GST(010) surface in Cm, 12.0 Å film / DFT-LDA (remark: doubtful: it includes the strain energy of another functional's geometry) / specific surface energy 0.28 J/m²
Ge4SSeTe2(010) surface in Cm, 6.0 Å film / DFT (PBE) (remark: doubtful: it includes the strain energy of another functional's geometry) / specific surface energy 0.31 J/m²
MgZrRuIn(110) surface in P4mm, 11.6 Å film / DFT (PBE) (remark: doubtful: it includes the strain energy of another functional's geometry) / specific surface energy 1.30 J/m²
HfTiC in Cmmm, (010) surface, 3.8 Å film / r2SCAN meta-GGA / specific surface energy 2.73 J/m²
CoPd2Ni(110) surface in Pmm2, 4.3 Å film / DFT (PBEsol) / specific surface energy 1.83 J/m²
ordered Hf0.5Ti0.5Si(010) surface in P21/m, 5.6 Å film / optB88-vdW (remark: doubtful: it includes the strain energy of another functional's geometry) / specific surface energy 1.96 J/m²
sphalerite-type cadmium selenide(110) surface, 10.7 Å film / bond-order (force field) / specific surface energy 0.75 J/m²
CrMo3C2N2(11-20) surface in P-6m2, 4.2 Å film / DFT (PBEsol) (remark: doubtful) / specific surface energy 3.11 J/m²
SrCu2Sb2(100) surface in P4/nmm, 6.8 Å film / r2SCAN+D4 (remark: doubtful: it includes the strain energy of another functional's geometry) / specific surface energy 0.74 J/m²
dizirconium silicide(101) surface in I4/mcm, 4.1 Å film / DFT-LDA (remark: doubtful: it includes the strain energy of another functional's geometry) / specific surface energy 2.34 J/m²
ordered Sc0.5In0.5N(10-10) surface in R-3m, 4.7 Å film / DFT (PBE) (remark: doubtful: it includes the strain energy of another functional's geometry) / specific surface energy 2.33 J/m²
cubic silver(I) oxide(111) surface, 8.1 Å film / PET-MAD-S 1.6+D3(BJ) (machine-learned potential) / specific surface energy 0.83 J/m²